First-principles data

Compound & Case & Functional & Remark & Distance from Al to its nearest bonded O neighbour [Å] & Longest Al-O bond distance [Å] & Al–Cl bond length to the adsorbate [Å] \\
\hline
clean α-Al$_2$O$_3$(0001) surface & surface Al atom (bonded to 3 O, and to Cl of the adsorbate; 0.3 Å above the adsorbate-free surface's top heavy atom; one of 3 alike) beside reacted WCl6 (split into Cl5OW (with O from the slab, on Al) and Cl (on Al)), adsorbed at a surface density of 0.73 × 10¹⁴ per cm² & r2SCAN+rVV10 & other products may be lower & 1.72 & 1.73 & 2.29 \\